| formula | symmetry | case | theory | result |
|---|---|---|---|---|
| Y6GeAs2Se3 | C2/m, #12 | - | DFT-r2SCAN | interband ε2 (0.5 eV) 1.9; interband ε2 (0.75 eV) 0.58; interband ε2 (1 eV) 0.64; interband ε2 (1.25 eV) 1.6; interband ε2 (1.5 eV) 2.4; interband ε2 (2 eV) 5.8 |
| Zn3Ba4 | R-3m, #166 | - | DFT-r2SCAN | volume 39.0 Å³ per atom |
| Co4Hf4Ge7 | I4/mmm, #139 | - | DFT-r2SCAN | nearest neighbours (Co–Ge) 2.41 Å; nearest neighbours (Ge–Ge) 2.46 Å; nearest neighbours (Hf–Ge) 2.71 Å |
| Ir3YGe2 | P6/mmm, #191 | Ir-193 Moessbauer spectrometry | DFT-r2SCAN | isomer shift against Ir metal (Ir) -0.63 mm/s |